At the ωB97M-V/SMD//B3LYP-D4 level, the breaking of the Si–O bond by an aqueous HF2⁻ ion in a Si(NH2)3-OSiH3 cluster representing silicon oxynitride (associative alternative to the lowest reaction path identified, at 1 M etchant with 3 more explicit waters) (remark: this method missed its lab check) shows an overall free-energy barrier ΔG‡ (25 °C, largest climb from the reactants or any earlier minimum) of 93.0 kJ/mol.

According to r2SCAN-D4/SMD//B3LYP-D4, the indium silicate wet-etch step in which aqueous HF2⁻ cleaves the In–O bond of the model cluster [In(OH)3-OSi(OH)3]⁻ (3 added explicit waters, c(etchant) = 1 mol/L, via initial addition of the new group to the metal) (remark: this method missed its lab check; continuum solvation is poor at so high a charge; the metal has fewer neighbors than in many solids, so may react far more easily than its film; the metal may hold too few waters; ωB97M-V's barriers on metals are below measured ones; forms with a further bridge, which can be much lower, were left out) has an overall free-energy barrier ΔG‡ (25 °C, largest climb from the reactants or any earlier minimum) of 22.9 kJ/mol and a log10 of the Eyring rate constant per bond (s⁻¹) at 25 °C and 1 M etchant of 8.8.